First-principles data

| crystal | space group | system | theory | remark | result |
|---|---|---|---|---|---|
| zinc-blende SiGe | F-43m | vacancy of Si next to a vacancy of Si, an ordered alloy, net spin 1 μB at charge +1 and 0 μB at charge 0 | hybrid DFT (HSE06) | the same atoms are lower as another defect; it has rearranged away from the named sites; the spin is unsure; may be a broken-symmetry spin state; such barriers missed their lab check, and real ones can be far lower | Marcus barrier height for electron trapping at the defect with charge +1 1.95 eV; classical barrier for hole capture at charge state 0 (configuration-coordinate diagram) 0.00 eV; ΔE_b for h⁺ capture (Marcus), initial charge state 0 0.00 eV |
| columbium | Im-3m, No. 229 | hop of a single Sn impurity into an adjacent Nb vacancy, d = 2.86 Å, Δ(x, y, z) = (0.5, 0.5, 0.5) in fractional coordinates | LAK + a wind-force scattering model | the same calculation in r2SCAN missed its lab check; its sign is often wrong in transition metals | electron-wind parameter K = ρZ_wind for I ∥ jump vector, counted negative when the wind drives the atom along the electron flow 88 micro-ohm cm |
| polar orthorhombic (Pca21) Hf0.5Zr0.5O2 with Y on 6.25% of the cation sites and compensating vacancies on 1.56% of the O sites | - | (111) film at -2% biaxial strain, one quasi-random Hf15Zr15Y2O63 cell | DFT-LDA | not checked against measurements | unit-cell edge length a 5.156 angstrom; lattice parameter b 4.981 angstrom; c 5.023 angstrom |
| rutile TiO2 | - | (111)-oriented film, pseudomorphic on RhO2, C2/m symmetry, axes of the ideal rutile cell with a ≤ b | PBEsol on r2SCAN+rVV10 geometries | not checked against measurements; its symmetry isn't settled | ⟨Z*_aa⟩ of Ti 6.25 e; mean Born charge of titanium in the b direction 6.25 e; average Born effective charge of Ti along the c axis 7.47 e; ⟨Z*_aa⟩ of O -3.12 e; mean Born charge of oxygen in the b direction -3.12 e; average Born effective charge of O along the c axis -3.73 e |
| a-Al2O3 with a surface OH coverage of 7.2 per nm² | - | MoOCl4 adsorbed on a full inhibitor layer of butylphosphonic acid (bound by BuPO3H2 + OH* → PC4H10O3* + H2O; 5.4 per nm²), 1.11 nm² surface unit cell | r2SCAN+rVV10 | one patch of a glass that a learned potential made; the reference layer relaxed to a lower form; the slab has a lower form | nearest-neighbor distance from the molecule's Cl to inhibitor H 2.81 angstrom; z-position of the precursor Mo relative to the top heavy atom of the undisturbed layer -0.4 angstrom; Bader charge of the adsorbate -0.02 e |
| pristine (-111) facet of monoclinic-phase ZrO2 | - | ordered monolayer of the alcohol C12H26O (R-OH → RO* + H*, R = dodecyl, H* on a surface anion) | BEEF-vdW on rev-vdW-DF2 geometries | not checked against measurements; a small difference, which magnifies errors; at one density or more, protons moved, so the layer isn't quite the equation's product | reaction energy per additional molecule as coverage goes from 2.25 to 4.51 nm⁻² (negative if favourable) -1.1 eV |
| bare cobalt(0001) | - | reaction MoCl5 → MoCl4* + Cl* at a full inhibitor layer of 3-hexyne (bound by hexyne → C6H9* + ½ H2; 3.4 per nm²), less one molecule per cell,, 1.47 nm² surface unit cell | r2SCAN+rVV10 | not checked against measurements | reaction energy from the separated reactants to the adsorbed products -2.94 eV |
| the gas-phase dissociation AlH(OEt) → AlH + OEt | - | - | PBE0-D3(BJ)//ωB97X-D3(BJ) | not checked against measurements; a structure keeps a stray imaginary mode | D_0 3.36 eV |
| sphalerite-type AlN with Zn and Si occupying 25% and 25% of the cation sublattice, respectively | - | fully relaxed, single Al24Zn12Si12N48 SQS | DFT (PBEsol) | not checked against measurements | total energy relative to the wurtzite structure 9.1 meV per formula unit |
| gaseous IrOI2⁺ | - | singlet, cation of: diiodooxoiridium | B2GP-PLYP-D3(BJ)//ωB97X-D3(BJ) | a ground state's spin is unsure | electronic energy difference (triplet minus singlet) 0.23 eV |
| Si–Si backbond rupture by OH⁻ in an aqueous medium at a Si(111) site modeled as a SiH-Si corner of a Si10 cage with H termination | - | 1 M etchant, +3 explicit H2O, direct reaction, no adduct formed | PBE0-D3(BJ)/SMD//B3LYP-D4 | this method missed its lab check | ΔG‡ at 25 °C (maximum rise in G from the reactants or any prior minimum) 69.2 kJ/mol; log10 of the Eyring rate constant per bond (s⁻¹) at 25 °C and 1 M etchant 0.7 |
| Si(100)(2×1)-Cl, one Cl atop each dimer atom | - | etch step Cl(g) → Cl (on its neighbour Si), with the surface's Ge-Si (the named bond) parted (the first reaction of Cl• near the Ge-Si dimer bond of (*Si)2(*SiCl)GeCl; Ge in place of the reacting Si atom), surface unit cell of 1.18 nm² | r2SCAN+rVV10 | not checked against measurements; without the halogen atom's spin-orbit coupling | pre-reaction adsorption energy, negative for a bound state -0.36 eV |
| gas-to-solid reaction forming one Mo(s) from MoCl5(g) and 5/4 CH3OH(g), with 5/4 CO(g) and 5 HCl(g) as by-products | - | - | optB88-vdW//rev-vdW-DF2 | this method missed its lab check, putting depositions too far uphill | electronic energy change of the reaction, ΔE 2.88 eV; ΔG at 200 °C with each gas at 1 bar -0.16 eV; ΔG at 300 °C with each gas at 1 bar -0.68 eV; ΔG at 400 °C with each gas at 1 bar -1.20 eV |
| amorphous In-Ga-Zn-O (In:Ga:Zn = 2:2:1) | - | O atom (of a hydroxyl; neighbours Ga at 1.87 Å (which has 4 O), Ga at 2.05 Å (5 O); H at 0.997 Å; 1.0 Å from the defect) at interstitial H (charge +1; as a hydroxyl; nearest metals Ga at 2.2 Å, Ga at 2.5 Å, Ga at 2.7 Å, In at 2.8 Å and Ga at 3.3 Å) | LAK ΔSCF on r2SCAN geometries | a learned potential made the glass; without the cell's charged background, about 0.2 eV higher per unit of positive charge | XPS chemical shift ΔE_b of the O 1s level relative to its mean in the defect-free film 1.41 eV |
| α-quartz silicon(IV) oxide | P3_221, No. 154 | pair made of Hf on the Si site and As on the Si site, net charge +1 e | DFT (r2SCAN) | - | net atomic charge from Bader analysis for one O atom 3.2 Å from the center of the defect -1.42 e; net atomic charge from Bader analysis for one Si atom 3.5 Å from the center of the defect 3.23 e; net atomic charge from Bader analysis for one Si atom 3.7 Å from the center of the defect 3.22 e; net atomic charge from Bader analysis for one Si atom 3.8 Å from the center of the defect 3.22 e; avg. Bader charge (2 Si sites, 4.1 Å from defect center) 3.22 e; net atomic charge from Bader analysis for one O atom 4.2 Å from the center of the defect -1.61 e |
| gaseous SbFBr | - | name: bromofluoroantimony | ωB97X-D3(BJ) | - | zero-point energy 0.065 eV |
| gaseous Ga(allyl)Me2 | - | name: (allyl)dimethylgallium | ωB97M-V//ωB97X-D3(BJ) | - | E(cation//cation) − E(cation//neutral) -0.87 eV |
| Sn at the Σ11 (113)[1-10] symmetric tilt grain boundary in fcc Rh | - | one solute atom per 0.84 nm² | RPBE | only its sign in r2SCAN was checked against measurements | Rice-Wang change in work of separation per solute atom, solute at its most stable site on either fracture surface (negative if embrittling) -1.21 eV |
| gas-phase ion-pair formation e⁻ + InH2(NEt2) → InH2⁻ + NEt2⁺ (rearranged) + e⁻ | - | - | r2SCAN-D4//ωB97X-D3(BJ) | not checked against measurements | thermochemical onset at 0 K 6.36 eV |
| gas-phase adduct of Co(CO)3 with Si2H6 preceding oxidative addition to form Co(SiH3)2(CO)3 | - | calculated as a doublet | ωB97M-V//ωB97X-D3(BJ) | not checked against measurements | enthalpy change from the free reactants at 298 K -54.0 kJ/mol |
| dissociation of Os(OH)4⁺ into Os(OH)3 and OH⁺ in the gas phase | - | - | ωB97M-V//ωB97X-D3(BJ) | not checked against measurements | reaction energy for dissociation at 0 K 7.80 eV |
| amorphous WO3 with 4.1 OH/nm² (model of the native oxide on W) | - | reaction O-H* + Ru(C6H6)(chd) → O-Ru(chd)(C6H6·H)* (Ru(C6H6)(chd) = (benzene)(1,3-cyclohexadiene)ruthenium), surface cell area 1.46 nm², p = 10 Pa | transition-state theory on r2SCAN+rVV10 | this method missed its lab check on sticking probabilities; a lower path may exist; one patch of a glass that a learned potential made; the product can fall back, so it assumes a further step that takes 1 s; with estimated vibrations | base-10 logarithm of the per-site net rate in s⁻¹ at 150 °C, assuming no competing reactions -6.4; base-10 logarithm of the per-site net rate in s⁻¹ at 250 °C, assuming no competing reactions -8.2; base-10 logarithm of the per-site net rate in s⁻¹ at 350 °C, assuming no competing reactions -9.3; base-10 logarithm of the per-site net rate in s⁻¹ at 450 °C, assuming no competing reactions -10.2 |
| CH3C(CH3)O adsorbed on Ir(111) | - | - | optB88-vdW//rev-vdW-DF2 | the same calculation in rev-vdW-DF2 missed its lab check | binding energy to the surface (negative if bound) -0.81 eV; E_form (ref. CH4(g), H2O(g), H2(g)) 2.00 eV |
| adsorbed OH on Si-terminated PtSi(011), with lattice axes ordered b < a < c | - | 1.58 nm² surface supercell | optB88-vdW//rev-vdW-DF2 | not checked against measurements; lies above a mixture of thinner and denser layers in rev-vdW-DF2 | mean energy of formation per adsorbate from H2O(g) and H2(g) at 2.5 per nm² -1.55 eV |